When a (010) slab of monoclinic PtNi2Cu3 (Cm, no. 8) (5.2 Å film) is calculated with DFT-r2SCAN (remark: doubtful), the work function φ is 4.6 eV.